Y2SiGeO7 (Cm, no. 8) by r²SCAN -> min. Y–1NN distance 2.218 Å, largest Y–ligand distance in the first coordination shell 2.336 Å
ScYAl2O6 (P-3m1) by GLLB-SC -> electron effective mass 0.47 m_e
TaInSe4 (P2/m, no. 10) by MACE-MPA-0 (machine-learned potential) (remark: doubtful: it includes the strain energy of another functional's geometry) -> enthalpy of formation -0.54 eV per atom
ordered SnS1.75Se0.25 (R3m, no. 160) by optB88-vdW (remark: doubtful: it includes the strain energy of another functional's geometry) -> enthalpy of formation -0.43 eV per atom
cubic perovskite SrNbO3 (Pm-3m), -1.5% uniaxial strain along [110] by PBE (remark: without LO-TO splitting) -> highest phonon wavenumber at q = 0 (without LO–TO splitting) 597 cm⁻¹
Sn3Pb2BaO9 (P4/mmm, no. 123), biaxially strained by +2% in the (001) plane by PBE -> mean in-plane stress σ_∥ (positive = tensile) 5.122 GPa
Ti2HfN3 (I4/mmm, no. 139) by PBE -> cell volume per atom 10.4 Å³ per atom
IrLaGe (I4_1md, no. 109), -0.8% [001] uniaxial strain by PBEsol -> cell volume per atom 22.1 Å³ per atom